Calculated properties

Formula, Symmetry, Case, Functional, Remark, Result
GeSi14Yb9, No. 146, -, DFT-r2SCAN, -, lattice constant a 11.49 Å; lattice constant c 12.42 Å
CaGeSr, No. 129, -, SevenNet-l3i5 (machine-learned potential), -, shear modulus (Hill average) 12.16 GPa; Young's modulus (Hill average) 32.29 GPa; elastic constant C11 52.16 GPa; elastic constant C12 11.77 GPa; elastic constant C13 25.53 GPa; elastic constant C33 54.13 GPa
CaNi4Sn2 (1 0 1) surface, No. 140, 13.6 Å film, HSEsol, -, work function 3.97 eV
Ag5BaGa2 (0 1 0) surface, No. 71, 11.3 Å film, PET-OMAD-S (machine-learned potential), -, surface energy 0.85 J/m²
La2Ni2GeAs, P-6m2, "Al substituting for Ge, 1 in 4", DFT-r2SCAN, -, lattice constant a 4.158 Å; lattice constant c 8.426 Å; mean distance from the doped site to its 3 nearest neighbours 2.411 Å; change in volume per atom 0.539 %
CN4NbTi4 (1 1 0) surface, No. 139, 8.5 Å film, DFT-r2SCAN, -, mean distance to the nearest neighbour 2.037 Å; distance between the film's outermost nuclei 6.829 Å; shortest distance between two atoms 1.937 Å
hexagonal vanadium diboride, -, "bromine-on-boron substitution (Br_B), 1 in 16", DFT-r2SCAN, -, density of states within about 0.4 eV of the Fermi level 0.457 states/eV per atom
Cl6HgK2Mn (1 1 0) surface, No. 2, 14.4 Å film, DFT-HSE06, not the ground state, largest spin moment on one atom 4.485 μB